Calculated properties

SnPtS₂Se₂, 2D sheet, isotropic in-plane strain of +2.4% by GGA-PBE (remark: doubtful) => CBM depth below vacuum 5.07 eV
AlB₃N₂P₂, 2D sheet, isotropic in-plane strain of +3% by GGA-PBE (remark: doubtful) => CBM depth below vacuum 3.62 eV
InS, sheet, +1% biaxial strain in its plane by DFT-LDA => CBM depth below vacuum 4.02 eV
ZrSeS, 2D sheet by HSE06@PBE => CBM depth below vacuum 4.71 eV